First-principles data

β-Si3N4(0001) with 6.0 NH2 and 6.0 NH per nm², gain peak (mostly the bend of NH bonded to two Si) in the infrared difference spectrum (after less before, reacting groups only, field normal to the surface, 20 cm-1 line width) of the step N-H* + SiMe3Cl → N-SiMe3* + HCl, 1.5 nm² cell | r2SCAN+rVV10 (remark: such values missed their lab check in r2SCAN+rVV10; the product may have lower forms) | harmonic wavenumber 1273 cm-1
Q³ α-cristobalite SiO2(101) surface (4.9 SiOH nm⁻²), gain peak (mostly the O-H stretch of weakly hydrogen-bonded OH bonded to Si; the lower in wavenumber of 2 such) in the infrared difference spectrum (after less before, reacting groups only, field normal to the surface, 20 cm-1 line width) of the step Mg-O-H* + HfCl4 → Mg-O-HfCl3* + HCl (earlier: MgCp2 binds at O-H and loses Cp as CpH, then H2O replaces the grafted group's Cp with OH, releasing CpH), 1.6 nm² per periodic cell | r2SCAN+rVV10 (remark: such values missed their lab check in r2SCAN+rVV10; other bonds also changed, which the equation doesn't show; the product may have lower forms) | harmonic wavenumber 3683 cm-1
hexagonal La2O3 (P-3m1), O–O complex (O_i–O_i), charge -2, at a 6-fold site of O, C1 symmetry, local vibrational mode: the highest of 6, mainly a stretch of O-O | RPBE at r2SCAN's lattice (remark: its lab check passed, but had no case like this) | harmonic wavenumber (70-site cell, one k-point) 875 cm-1
Si(110) slab with H atoms on the remaining surface sites, band of the Si-H stretch of SiH bonded to three Si (mixed with the As-H stretch of AsH2 bonded to Si; 3 modes per cell) at the reacting site after the step AsH3(g) → AsH2* + H* (at two bonded surface atoms (bare Si and bare Si)), 1.3 nm² per periodic cell | PBEsol (remark: the product may have lower forms) | harmonic wavenumber (intensity-weighted mean) 2085 cm-1
zinc-blende ZnS(110) with 1 ML of H2S (one per surface Zn), one-third dissociated into SH and H, band of the antisymmetric Si-C stretch of CH3 bonded to Si (mixed with the rock of CH3 bonded to Si; one mode per cell) at the reacting site after the step S-H* + SiMe3(NMe2) → S-SiMe3* + HNMe2, 1.2 nm² per periodic cell | rev-vdW-DF2 (remark: the product may have lower forms) | harmonic wavenumber 690 cm-1
O/Ir(111) at θ = 1/4 ML, fcc hollow sites, (2×2), gain peak (mostly the C-H stretch of CH bonded to two C and Ru) in the infrared difference spectrum (after less before, reacting groups only, field normal to the surface, 20 cm-1 line width) of the step RuCp2 → Ru(C5H5)* + C5H5*, 1.0 nm² per periodic cell | r2SCAN+rVV10 (remark: such values missed their lab check in r2SCAN+rVV10; the product may have lower forms) | harmonic wavenumber 3234 cm-1
ZB GaAs, Li–Mg complex (Li_i–Mg_Ga), charge 0, C2v symmetry, local vibrational mode: the highest of 6, shared by the defect's Mg and Li | HSE06 at r2SCAN's lattice | harmonic wavenumber (64-site cell, one k-point) 418 cm-1
wurtzite GaN, N–P complex (N_i–P_N), charge +1, C1 symmetry, local vibrational mode: the 3rd highest of 6 found about its light atoms | PBEsol at r2SCAN's lattice (remark: may lie within the host's longitudinal optical band) | harmonic wavenumber 733 cm-1
bare Ru(0001), band of the wag of NH2 bonded to two Ru (one mode per cell) at the reacting site before the step NH2* → NH* + H* (earlier: NH2 is adsorbed alone), 1.0 nm² cell | r2SCAN+rVV10 (remark: such values missed their lab check in r2SCAN+rVV10) | harmonic wavenumber 702 cm-1 | harmonic wavenumber with D in place of H 543 cm-1
beta-Ga2O3 (C2/m), Si–Ca complex (Si_Ga–Ca_Ga), charge 0, at a 6-fold site of Ga and a 4-fold site of Ga, C1 symmetry, local vibrational mode: the 2nd highest of 4 | PBEsol at r2SCAN's lattice (remark: its lab check passed, but had no case like this) | harmonic wavenumber 873 cm-1
a-HfO2 terminated by OH at an areal density of 6.7 nm⁻², band of the O-H stretch of hydrogen-bonded OH bonded to two Hf (the lower in wavenumber of 2 such; one mode per cell) at the reacting site after the step O-H* + O-HfCl3* → (O)2HfCl2* + HCl (earlier: HfCl4 binds at O-H and loses Cl as HCl), 1.2 nm² per periodic cell | rev-vdW-DF2 (remark: such values missed their lab check in r2SCAN+rVV10; one small patch, and a learned potential made the glass; the product may have lower forms) | harmonic wavenumber 3405 cm-1
4H-SiC (P63mc), Mg–C complex (Mg_Si–C_Si), 4H polytype, charge -2, C1 symmetry, local vibrational mode: the 3rd highest of 4, mostly of atoms other than the defect's C, in a phonon gap | RPBE at r2SCAN's lattice (remark: its lab check passed, but had no case like this) | harmonic wavenumber 659 cm-1